{"compound": "ordered Na₀.₇₅Li₀.₂₅Br₀.₂₅Cl₀.₇₅", "space_group": "R3m, No. 160", "method": "PBEsol", "mean electron mass [m_e]": 0.59}
{"compound": "ordered Si₁.₅Ge₁.₅N₄", "space_group": "R3̄m, No. 166", "method": "PBEsol+D3", "mean electron mass [m_e]": 0.32}
{"compound": "CaMgSe2", "space_group": "P4/mmm", "method": "PBEsol", "mean electron mass [m_e]": 0.28}
{"compound": "InAlP2", "space_group": "P3m1", "method": "PBEsol", "mean electron mass [m_e]": 0.35}
{"compound": "ordered Sn₀.₅Ge₀.₅F₂", "space_group": "P2₁, No. 4", "system": "nanosheet, 2 layers", "method": "r²SCAN+rVV10+SOC", "remark": "doubtful", "mean electron mass [m_e]": 1.28}
{"compound": "ordered Hf₀.₅Zr₀.₅S₁.₂₅Se₀.₇₅", "space_group": "Cm, No. 8", "system": "nanosheet, 1 layer", "method": "PBE+D3(BJ)", "mean electron mass [m_e]": 0.37}
{"compound": "ZrSn₂SeS₅", "system": "nanosheet", "method": "PBE", "mean electron mass [m_e]": 0.65}
{"compound": "Mo3WSe2Te6", "space_group": "Pmm2", "method": "rev-vdW-DF2", "mean electron mass [m_e]": 0.61}
{"compound": "Hf2GeSiO8", "space_group": "I-4", "method": "PBE", "mean electron mass [m_e]": 1.26}
{"compound": "orthorhombic GeSe", "system": "nanosheet, 1 layer", "method": "SCAN", "remark": "doubtful", "mean electron mass [m_e]": 0.18}
{"compound": "Pd3PtSe4S4", "space_group": "P-1", "method": "PBE", "remark": "doubtful: it relaxed to a cell whose proportions differ from the given one's by over 8%", "mean electron mass [m_e]": 0.60}
{"compound": "CsRbLi4I6", "space_group": "C2/m", "method": "PBE", "mean electron mass [m_e]": 0.32}
{"compound": "ordered AlP₀.₂As₀.₈", "space_group": "R3m, No. 160", "method": "PBE+D3", "mean electron mass [m_e]": 0.39}
{"compound": "ordered Ga₀.₅Al₀.₅As₀.₅Sb₀.₅", "space_group": "R3m, No. 160", "method": "PBE+D3(BJ)", "mean electron mass [m_e]": 0.08}
{"compound": "ordered Cd₀.₂Mg₀.₇Zn₀.₁Te", "space_group": "Pm, No. 6", "method": "LDA", "mean electron mass [m_e]": 0.12}
{"compound": "TiBiScRuO₆", "space_group": "R3, No. 146", "method": "PBE", "mean electron mass [m_e]": 3.14}
{"compound": "ordered Sc₀.₆Al₀.₄N", "space_group": "C2/m, No. 12", "method": "PBEsol", "remark": "doubtful", "mean electron mass [m_e]": 0.32}
{"compound": "indium aluminum sulfide (InAlS₃)", "space_group": "Cm, No. 8", "system": "nanosheet, 3 layers", "method": "PBE+D3", "remark": "doubtful", "mean electron mass [m_e]": 0.42}
{"compound": "BiSbSeTe₂", "space_group": "P2/m, No. 10", "system": "nanosheet, 1 layer", "method": "optB88-vdW", "mean electron mass [m_e]": 0.10}
{"compound": "indium scandium aluminum nitride (In₂Sc₃AlN₆)", "space_group": "Cm, No. 8", "method": "PBEsol", "mean electron mass [m_e]": 0.30}
{"compound": "ordered K₀.₂₅Na₀.₇₅InTe₂", "space_group": "P422, No. 89", "method": "PBEsol", "mean electron mass [m_e]": 0.21}
{"compound": "ordered Hf₀.₇₅Zr₀.₂₅S₂", "space_group": "P3̄m1, No. 164", "method": "LDA", "mean electron mass [m_e]": 0.52}
{"compound": "ordered MgSn₀.₅Si₀.₅O₃", "space_group": "R3, No. 146", "method": "r2SCAN", "mean electron mass [m_e]": 0.40}
{"compound": "ordered Si₁.₅Sn₀.₅C", "space_group": "P321, No. 150", "method": "PBEsol", "mean electron mass [m_e]": 0.39}